{"formula": "intermetallic Co3Ag", "sg": "#139", "case": "(100) facet, slab thickness = 7.4 Å", "xc": "EAM (force field)", "specific surface energy [J/m²]": 1.59}
{"formula": "InBAlAs3", "sg": "#44", "case": "(100) facet, slab thickness = 3.8 Å", "xc": "LDA", "remark": "doubtful: it includes the strain energy of another functional's geometry", "specific surface energy [J/m²]": 0.64}
{"formula": "intermetallic La2Ni2In", "sg": "#127", "case": "(100) facet, slab thickness = 7.5 Å", "xc": "PBEsol", "specific surface energy [J/m²]": 1.20}
{"formula": "TlIn2P3", "sg": "P3m1", "case": "(11-20) surface, 6.3 Å film", "xc": "r2SCAN", "remark": "doubtful: it includes the strain energy of another functional's geometry", "specific surface energy [J/m²]": 0.68}
{"formula": "C40 TaGe2", "case": "(0001) facet, slab thickness = 9.0 Å", "xc": "PBEsol", "specific surface energy [J/m²]": 2.05}
{"formula": "CuAl2-type CrSb2", "case": "(101) facet, slab thickness = 6.5 Å", "xc": "r2SCAN", "remark": "doubtful: it includes the strain energy of another functional's geometry", "specific surface energy [J/m²]": 0.42}
{"formula": "rock salt YO", "case": "(001) facet, slab thickness = 14.5 Å", "xc": "PBE", "specific surface energy [J/m²]": 0.72}
{"formula": "ordered Sc0.5Al0.5N", "sg": "#156", "case": "(11-20) facet, slab thickness = 10.0 Å", "xc": "MACE-MPA-0 (machine-learned potential)", "specific surface energy [J/m²]": 1.36}
{"formula": "rock salt CsCl", "sg": "#225", "case": "(110) facet, slab thickness = 14.6 Å", "xc": "PW91", "remark": "doubtful: it includes the strain energy of another functional's geometry", "specific surface energy [J/m²]": 0.18}
{"formula": "Zn2AsBr", "sg": "#160", "case": "(11-20) facet, slab thickness = 4.1 Å", "xc": "PBE+D3", "remark": "doubtful: it includes the strain energy of another functional's geometry", "specific surface energy [J/m²]": 0.32}
{"formula": "ScSnSe2I", "sg": "#119", "case": "(100) facet, slab thickness = 6.8 Å", "xc": "BLYP", "remark": "doubtful: it includes the strain energy of another functional's geometry", "specific surface energy [J/m²]": 0.16}
{"formula": "magnesium rhenium nitride MgReN2", "sg": "#194", "case": "(11-20) facet, slab thickness = 5.8 Å", "xc": "r2SCAN", "specific surface energy [J/m²]": 1.67}
{"formula": "zinc hafnium oxide ZnHfO3", "sg": "#161", "case": "(11-20) facet, slab thickness = 10.6 Å", "xc": "PBEsol", "specific surface energy [J/m²]": 1.46}
{"formula": "ordered NiGe0.5Si0.5", "sg": "#26", "case": "(010) facet, slab thickness = 5.6 Å", "xc": "PBEsol", "specific surface energy [J/m²]": 2.22}
{"formula": "ilmenite MgSnO3", "case": "(0001) facet, slab thickness = 9.3 Å", "xc": "LDA", "specific surface energy [J/m²]": 1.18}
{"formula": "intermetallic Li5Al4", "sg": "#164", "case": "(10-10) facet, slab thickness = 7.7 Å", "xc": "PBE", "remark": "doubtful: it includes the strain energy of another functional's geometry", "specific surface energy [J/m²]": 0.99}
{"formula": "beta′-CuZn", "case": "(110) facet, slab thickness = 8.2 Å", "xc": "PBEsol", "specific surface energy [J/m²]": 1.36}
{"formula": "ordered TaAs0.5P0.5", "sg": "#187", "case": "(11-20) facet, slab thickness = 8.3 Å", "xc": "PBEsol", "specific surface energy [J/m²]": 2.56}
{"formula": "GeSb2Se4", "sg": "#166", "case": "(11-20) facet, slab thickness = 9.6 Å", "xc": "PET-OMAD-S (machine-learned potential)", "remark": "doubtful: the cell's symmetry or starting geometry may have kept it from a lower structure", "specific surface energy [J/m²]": 0.19}
{"formula": "intermetallic SrLa", "sg": "#187", "case": "(11-20) facet, slab thickness = 7.7 Å", "xc": "PBEsol", "specific surface energy [J/m²]": 0.61}
{"formula": "WMoGe2Si2", "sg": "Cm", "case": "(010) surface, 9.8 Å film", "xc": "r2SCAN", "remark": "doubtful: it includes the strain energy of another functional's geometry", "specific surface energy [J/m²]": 2.44}
{"formula": "intermetallic Nb3NiZn", "sg": "#107", "case": "(110) facet, slab thickness = 9.3 Å", "xc": "PBE", "specific surface energy [J/m²]": 1.81}
{"formula": "tungsten germanide WGe2", "sg": "#139", "case": "(110) facet, slab thickness = 14.0 Å", "xc": "PET-MAD-S 1.6 (machine-learned potential)", "specific surface energy [J/m²]": 1.48}
{"formula": "ordered Mg0.5Cd0.5Se", "sg": "#31", "case": "(110) facet, slab thickness = 7.6 Å", "xc": "PBEsol", "specific surface energy [J/m²]": 0.74}
{"formula": "BN", "sg": "#216", "case": "(110) facet, slab thickness = 5.1 Å", "xc": "r2SCAN", "remark": "doubtful: it includes the strain energy of another functional's geometry", "specific surface energy [J/m²]": 2.84}
{"formula": "intermetallic CaBi2", "sg": "#63", "case": "(001) facet, slab thickness = 4.5 Å", "xc": "AM05", "specific surface energy [J/m²]": 0.54}
{"formula": "PdNiSi2", "sg": "Pmn21", "case": "(100) surface, 10.2 Å film", "xc": "PBE", "remark": "doubtful: it includes the strain energy of another functional's geometry", "specific surface energy [J/m²]": 1.55}
{"formula": "perovskite LaLuO3", "case": "(001) facet, slab thickness = 8.7 Å", "xc": "MACE-MPA-0+D3(BJ) (machine-learned potential)", "specific surface energy [J/m²]": 1.45}
{"formula": "intermetallic Li2AgSn", "sg": "#225", "case": "(110) facet, slab thickness = 9.2 Å", "xc": "optB88-vdW", "remark": "doubtful: it includes the strain energy of another functional's geometry", "specific surface energy [J/m²]": 0.66}
{"formula": "magnesium copper oxide MgCuO2", "sg": "#31", "case": "(100) facet, slab thickness = 6.6 Å", "xc": "PBE", "remark": "doubtful: it includes the strain energy of another functional's geometry", "specific surface energy [J/m²]": 1.14}
{"formula": "yttrium niobium oxide YNbO4", "sg": "#4", "case": "(100) facet, slab thickness = 10.2 Å", "xc": "PBEsol", "specific surface energy [J/m²]": 1.04}
{"formula": "bcc Fe", "sg": "Im-3m", "case": "(111) surface, 10.5 Å film", "xc": "PET-OMat-S (machine-learned potential)", "specific surface energy [J/m²]": 2.77, "lab value": "Fe (Im-3m): mean surface energy = 1.95 J/m² (in ultra high vacuum or helium)"}